| Compound | Symmetry | Method | Remark | Result |
|---|---|---|---|---|
| Li4NiTaO6 | C2 | r²SCAN+U | - | site-averaged Ni spin moment (incl. induced contributions) 1 μB |
| HgZn(SCN)4 | No. 82 | r²SCAN | - | hole eff. mass (ab plane) 14 m₀; mh* along c 3.2 m₀ |
| Y6PtSe2S3 | No. 12 | r²SCAN | - | stiffness coefficient c46 -10.0 GPa |
| C14H15BrN2O4 | No. 4 | r²SCAN+rVV10 | - | formation energy per atom -0.24 eV/atom |
| Ba2SmReO6 | Fm-3m | r²SCAN | - | mean Ba Bader volume 23.3 Å3; mean Sm Bader volume 14.5 Å3; mean Re Bader volume 10.0 Å3; mean O Bader volume 13.6 Å3 |
| Mg3ZrIr4 | P4/mmm | r²SCAN | - | imaginary part of the interband dielectric function at 0.5 eV 30; imaginary part of the interband dielectric function at 0.75 eV 26; imaginary part of the interband dielectric function at 1 eV 17; imaginary part of the interband dielectric function at 1.25 eV 13; imaginary part of the interband dielectric function at 1.5 eV 13; imaginary part of the interband dielectric function at 2 eV 24 |
| Pd2Au5Zn5 | C2/m | r²SCAN | - | imaginary part of the interband dielectric function at 3 eV 7.6; imaginary part of the interband dielectric function at 5 eV 5.0 |
| AgCuCdSiS4 | No. 82 | r²SCAN | - | B/G ratio 3.13; longitudinal sound velocity 4.83 km/s; shear sound velocity 2.29 km/s; mean sound velocity vm 2.57 km/s; TD 280 K; κL,min 0.70 W/(m K) |
| In2SnBr6 | No. 146 | r²SCAN+rVV10 | - | hole eff. mass (ab plane) 5.2 m₀; mh* along c 1.1 m₀ |
| La4CoGe | C2/c | r²SCAN | - | intraband plasma frequency 2.02 eV; RMS Fermi velocity 2.74 ×10⁵ m/s; product of electrical resistivity ρ and carrier mean free path λ 35.6 ×10⁻¹⁶ Ω m²; lowest Drude plasma frequency 1.72 eV; maximum plasma frequency 2.22 eV; product of resistivity and electron mean free path along the most favourable axis 30.1 ×10⁻¹⁶ Ω m² |
| GaCmO3 | Pnma | r²SCAN | - | magnitude of the Cm spin magnetic moment with spin-orbit coupling 6.22 μB |
| Cs3Bi(AsO4)2 | No. 164 | r²SCAN shifted to the HSE06 gap | - | direct-transition absorption onset at α = 1 × 10⁴ cm⁻¹ 5.08 eV; calculated optical absorption onset relative to Eg 1.02 eV; direct-transition absorption onset at α = 10 × 10⁴ cm⁻¹ 5.36 eV; absorption coefficient at 589 nm from direct transitions 0.00 per μm; η_max of an ideal 0.5 μm thick solar cell (direct transitions only) 0.0 % |
| MgCrNi6 | No. 123 | r²SCAN | - | Vzz(Mg) 0.12 ×10²¹ V/m²; EFG asymmetry parameter η at the Mg site 0.00; magnitude of the Mg quadrupole coupling constant 0.576 MHz; Mg NQR frequency ν_NQR (highest line) 0.173 MHz; Vzz(Cr) 0.34 ×10²¹ V/m²; EFG asymmetry parameter η at the Cr site 0.00 |
| GaCrCl2F | No. 123 | r²SCAN+U | - | mean Ga Bader volume 23.5 Å3; mean Cr Bader volume 10.7 Å3; mean Cl Bader volume 27.0 Å3; mean F Bader volume 14.1 Å3 |
| ScZn4 | No. 139 | r²SCAN | - | V/N 16.4 Å³ per atom |
| Sr8Bi5Te | No. 82 | r²SCAN+rVV10 | metallic, and in good metals electrons carry most of the heat | B/G ratio 1.79; longitudinal sound velocity 3.10 km/s; shear sound velocity 1.75 km/s; mean sound velocity vm 1.95 km/s; TD 175 K; κL,min 0.33 W/(m K) |